First-principles data

At the PET-MAD-S 1.6 (machine-learned potential) level, orthorhombic Cd<sub>2</sub>SnMgO<sub>4</sub> (#25) (+1.6% biaxial strain in (001), no Poisson relaxation) shows an E(ε) − E(0) of 4.728 meV/atom and a half-trace of the in-plane stress tensor (compression negative) of 2.963 GPa. According to MACE-MPA-0 (machine-learned potential), monoclinic K<sub>6</sub>BiSbO<sub>8</sub> (#3) has a formation energy from the elements of -1.56 eV/atom.